Computed values

r2SCAN gives one extra Rh atom in cubic NiSi₂ in #225 (occupying a Ni site after displacing its Ni atom) a Bader charge of Rh of -1.51 e, a magnetic moment of Rh of 0 μB, a relaxation volume of 11.3 Å³, a shortest Rh-Si distance of 2.41 Å and a shortest Rh-Ni distance of 2.77 Å. r2SCAN on r2SCAN+rVV10 geometries predicts that a surface Rh atom (bonded to 9 Rh, and to C of the adsorbate; 0.2 Å above the adsorbate-free surface's top heavy atom; one of 2 alike) beside the adsorbed product of the step ZnEt* → Zn* + Et* (earlier: ZnEt2 dissociates at its bond to Et) on bare Rh(111) surface (adsorbed at an areal density of 1.01/nm²) (remark: the product may have lower forms) has a Bader charge of Rh (ground state) of 0.07 e and a Bader charge of Rh (with the core hole, counting its charge) of -0.08 e. r2SCAN gives Rhᵢ diffusion in cubic Mo₃Si in #223 a Bader charge of Rh (at the transition state) of -1.39 e, a magnetic moment of Rh (at the transition state) of 0 μB, a relaxation volume (at the transition state) of 24.8 Å³, a shortest Rh-Si distance (at the transition state) of 2.07 Å and a shortest Rh-Mo distance (at the transition state) of 2.27 Å. r2SCAN predicts that a single Rh interstitial in amorphous sp² BN (charge state +1, ground-state site in each structural model, averaged over models) (remark: the glass is a bond-switching model; the guest binds to a flaw of the glass in some cells) has a Bader charge of Rh of 0.47 e and a net spin moment of 0.0 μB. r2SCAN predicts that an extra Rh atom in amorphous Zr2Al2O7 (charge 0, mean over cells) (remark: a learned potential made the glass) has a Bader charge of Rh (at the start of migration) of 0.22 e, a net spin moment (at the start of migration) of 1 μB, a distance from Rh to its nearest atom (at the start of migration) of 2.11 Å and a strain energy of the glass (at the start of migration) of 1.19 eV. r2SCAN gives an extra Rh atom in amorphous Ga2O3 (charge 0, mean over cells' lowest sites) (remark: a learned potential made the glass; charge or spin leaves the guest in some cells) a Bader charge of Rh of 0.50 e and a net spin moment of 1 μB. r2SCAN gives an extra Rh atom in amorphous ZnSnO3 (charge -1, mean over cells' lowest sites) (remark: a learned potential made the glass; charge or spin leaves the guest in some cells) a Bader charge of Rh of 0.43 e and a net spin moment of 0.0 μB. r2SCAN predicts that an excess Rh atom in non-crystalline Nb₂O₅ (charge state 0, ground-state site in each structural model, averaged over models) (remark: a learned potential made the glass; an electronic state is unsure) has a Bader charge of Rh of 0.49 e and a net spin moment of 1 μB. r2SCAN predicts that Rh migration by the interstitial mechanism in W2C in P-31m has a Bader charge of Rh (at the transition state) of -0.52 e, a magnetic moment of Rh (at the transition state) of 0 μB, a relaxation volume (at the transition state) of 14.9 Å³, a shortest Rh-C distance (at the transition state) of 2.27 Å and a shortest Rh-W distance (at the transition state) of 2.33 Å.